formula  space group  theory  average distance between K and its 7 nearest neighbours [Å]
orthorhombic Rb2K2SeS4  Cmm2, orthorhombic  DFT (PBE)  3.379